Compound	System	Method	Remark	Ground-state IAO charge of Zn [e]
amorphous In$_{3}$GaZn$_{2}$O$_{8}$ with an amorphous HfO$_{2}$ overlayer	Zn atom (bonded to 3 O at 2.01 to 2.15 Å and 1 In at 2.65 Å; 1.7 Å from the defect's centre; 0.1 Å into the amorphous In3GaZn2O8 from the interface) at an O vacancy (charge 0; 0.4 Å into the amorphous HfO2 from the interface) in a stack	HSE06 hybrid DFT	one small model of the interface	1.36